First-principles data

Q: What does r2SCAN+rVV10 give for Ca₃YSe₃I in Pm-3m?
A: The minimum plasma frequency over polarization directions is 4.57 eV, the second-highest principal plasma energy divided by the highest is 1, the solar absorptance of a flat surface is 48 %, the visible light transmission (VLT) at 200 nm film thickness is 21 %, the −Re(ε)/Im(ε) at a wavelength of 555 nm is 0.00 and the reflectivity R(λ = 555 nm) is 3 %.